Computed values

Task: estimate the r2SCAN+rVV10 and PBEsol+U result for MnY₂Se₄ in Fd3̄m, #227.
Answer: frequency of the highest polar LO mode 249 cm^-1

Q: What does r2SCAN and r2SCAN+rVV10 give for PNF₂ in Cmc2₁, #36?
A: The frequency of the highest polar LO mode is 1482 cm^-1.

Q: What does r2SCAN and r2SCAN+rVV10 give for ordered In₀.₅Al₀.₅Sb in I4̄2d, #122?
A: The frequency of the highest polar LO mode is 320 cm^-1.

Task: estimate the r2SCAN+U and HSE06 result for MnCo₃S₄ in P4̄3m, #215.
Answer: frequency of the highest polar LO mode 360 cm^-1